Computed values

LDA gives Ag<sub>3</sub>Co<sub>3</sub>SeS<sub>5</sub> [Cm] (remark: doubtful: it includes the strain energy of another functional's geometry) an energy of mixing ΔE<sub>mix</sub> (reference states: AgCoS<sub>2</sub> and AgCoSe<sub>2</sub>, both in space group R-3m) of 5.588 meV per atom.
PBEsol predicts that AgCoSeS [Cm] (remark: doubtful: the cell and its end members may not have kept one structure) has an energy of mixing ΔE<sub>mix</sub> (reference states: AgCoS<sub>2</sub> and AgCoSe<sub>2</sub>, both in space group R-3m) of 2.891 meV per atom.